Crystal	Space group	Method	Remark	Result
MgZnGe2O6	R3	MACE-MPA-0 (machine-learned potential)	-	elastic stiffness coefficient c44 48.68 GPa; largest normal-mode wavenumber at the simulation cell's Brillouin-zone center 651.2 1/cm; VRH Poisson's ratio 0.302; isotropic aggregate V_P 6.895 km/s; v_t (polycrystal) 3.675 km/s; θ_D from the mean sound velocity 563.4 K
HfWN2 (hafnium tungsten nitride)	No. 187	SevenNet-l3i5 (machine-learned potential)	-	elastic stiffness coefficient c44 98.70 GPa; VRH Poisson's ratio 0.375; isotropic aggregate V_P 5.957 km/s; v_t (polycrystal) 2.665 km/s; θ_D from the mean sound velocity 399.1 K
NaLiTaNbO6	R3	MACE-MPA-0 (machine-learned potential)	-	elastic stiffness coefficient c44 47.51 GPa; largest normal-mode wavenumber at the simulation cell's Brillouin-zone center 895.9 1/cm; mixing energy relative to Li2TaNbO6 and Na2TaNbO6 in the R3 structure 17.70 meV per atom; VRH Poisson's ratio 0.259; isotropic aggregate V_P 5.558 km/s; v_t (polycrystal) 3.171 km/s
YScCl6 (yttrium scandium chloride)	No. 146	PET-OMAD-S+D3(BJ) (machine-learned potential)	-	elastic stiffness coefficient c44 5.69 GPa; VRH Poisson's ratio 0.277
Fe3Ni3O8 (iron nickel oxide)	No. 166	CHGNet 0.3.0 (machine-learned potential)	-	elastic stiffness coefficient c44 25.47 GPa; VRH Poisson's ratio 0.348; isotropic aggregate V_P 5.123 km/s; v_t (polycrystal) 2.471 km/s; θ_D from the mean sound velocity 373.6 K
AuCuAl4 intermetallic	No. 97	PET-OMAD-S (machine-learned potential)	-	elastic stiffness coefficient c44 24.68 GPa
ordered Hf0.5Zr0.5Ge0.5Si0.5O4	No. 82	MACE-MPA-0 (machine-learned potential)	-	elastic stiffness coefficient c44 72.28 GPa; largest normal-mode wavenumber at the simulation cell's Brillouin-zone center 791.7 1/cm; mixing energy relative to Zr2GeSiO8 and Hf2GeSiO8 in the I-4 structure 0.754 meV per atom; VRH Poisson's ratio 0.317; isotropic aggregate V_P 7.144 km/s; v_t (polycrystal) 3.701 km/s
ordered AlP0.5Sb0.5	No. 156	DFT-PBEsol	-	elastic stiffness coefficient c44 26.90 GPa
SrMgCuSb2	P3m1	PET-OMAD-S (machine-learned potential)	-	elastic stiffness coefficient c44 20.82 GPa; VRH Poisson's ratio 0.361; isotropic aggregate V_P 3.496 km/s; v_t (polycrystal) 1.629 km/s; θ_D from the mean sound velocity 182.8 K
SrGaAl2As (strontium gallium aluminum arsenide)	No. 156	SevenNet-l3i5 (machine-learned potential)	-	elastic stiffness coefficient c44 15.65 GPa; VRH Poisson's ratio 0.366; isotropic aggregate V_P 4.177 km/s; v_t (polycrystal) 1.921 km/s; θ_D from the mean sound velocity 223.2 K
ordered ZnS0.2Se0.8	No. 119	Stillinger-Weber (force field)	-	elastic stiffness coefficient c44 35.42 GPa; VRH Poisson's ratio 0.314; isotropic aggregate V_P 4.672 km/s; v_t (polycrystal) 2.435 km/s; θ_D from the mean sound velocity 288.5 K
HgZrS3 (mercury zirconium sulfide)	No. 167	MACE-MPA-0 (machine-learned potential)	-	elastic stiffness coefficient c44 23.57 GPa; VRH Poisson's ratio 0.348; isotropic aggregate V_P 4.404 km/s; v_t (polycrystal) 2.128 km/s; θ_D from the mean sound velocity 248.8 K
Mn2SSe	P3m1	PET-OMat-S (machine-learned potential)	not the ground state	elastic stiffness coefficient c44 15.89 GPa; VRH Poisson's ratio 0.346; isotropic aggregate V_P 4.451 km/s; v_t (polycrystal) 2.161 km/s; θ_D from the mean sound velocity 249.6 K
ordered SnS1.5Se0.5	No. 166	DFT (LDA)	-	elastic stiffness coefficient c44 25.96 GPa; VRH Poisson's ratio 0.240; isotropic aggregate V_P 4.004 km/s; v_t (polycrystal) 2.341 km/s; θ_D from the mean sound velocity 271.1 K
ordered In0.8Al0.2P0.6As0.4	No. 160	PET-OMat-S (machine-learned potential)	-	elastic stiffness coefficient c44 26.63 GPa; VRH Poisson's ratio 0.274; Vickers hardness (empirical model) 4.569 GPa; isotropic aggregate V_P 4.610 km/s; v_t (polycrystal) 2.571 km/s; θ_D from the mean sound velocity 286.1 K
bct Si	No. 139	r2SCAN+rVV10	-	elastic stiffness coefficient c44 54.76 GPa
Ba3SnO5 (barium tin oxide)	No. 140	rigid-ion Morse (force field)	-	elastic stiffness coefficient c44 38.90 GPa; largest normal-mode wavenumber at the simulation cell's Brillouin-zone center 782.9 1/cm
CdCl2 (cadmium chloride)	No. 164	PBE+D3(BJ)	-	elastic stiffness coefficient c44 5.57 GPa; VRH Poisson's ratio 0.295
InGaSe2	R3m	DFT (LDA)	-	elastic stiffness coefficient c44 9.03 GPa
YInScAlO6	No. 146	DFT-PBEsol	-	elastic stiffness coefficient c44 82.52 GPa; largest normal-mode wavenumber at the simulation cell's Brillouin-zone center 666.3 1/cm; mixing energy relative to Y2ScAlO6 and In2ScAlO6 in the R3 structure 9.560 meV per atom; VRH Poisson's ratio 0.293; isotropic aggregate V_P 7.114 km/s; v_t (polycrystal) 3.849 km/s
Si3GeSn2	No. 156	SevenNet-0 (machine-learned potential)	-	elastic stiffness coefficient c44 2.12 GPa
Mg4AsBr3Cl2	No. 189	DFT (r2SCAN)	-	elastic stiffness coefficient c44 17.21 GPa; mixing energy relative to Mg4AsCl5 and Mg4AsBr5 in the P-62m structure -6.215 meV per atom; VRH Poisson's ratio 0.343; isotropic aggregate V_P 4.077 km/s; v_t (polycrystal) 1.993 km/s; θ_D from the mean sound velocity 223.8 K
Sr2NF	R-3m	SevenNet-l3i5+D3(BJ) (machine-learned potential)	-	elastic stiffness coefficient c44 31.68 GPa
Fe3Co2Ni	P4/mmm	MEAM (force field)	-	elastic stiffness coefficient c44 140.0 GPa; VRH Poisson's ratio 0.353